DFT results

Crystal & Functional & Shortest bond from adsorbate Si to surface Ir [Å] & Shortest bond from adsorbate C to surface Ir [Å] & Shortest bond from adsorbate O to surface Ir [Å] & Longest C-Si bond length within the adsorbate [Å] & Si-O bond length within the adsorbate [Å] & Longest O-C bond length within the adsorbate [Å] \\
\hline
Si(CH3)2(OC(CF3)(CHC(CF3)(O)))* on Ir(111) & rev-vdW-DF2 & 2.40 & 2.15 & 2.03 & 1.88 & 1.70 & 1.38 \\